DFT results

SnSi5C6 (space group P3m1) by HSE -> computed electronic band gap 1.59 eV
K4IClBr2 (space group I-4), +1.5% biaxial strain in the (001) plane by HSE -> computed electronic band gap 4.97 eV
Na2YLiI5Br (space group P1) by revM06 -> computed electronic band gap 6.11 eV
CsAlSbH (space group R3m) by HSE -> computed electronic band gap 2.37 eV